Compound; Symmetry; Functional; Calculated band-gap energy [eV]
trigonal LuScO3 (lutetium scandate); P3m1; DFT-LDA; 3.68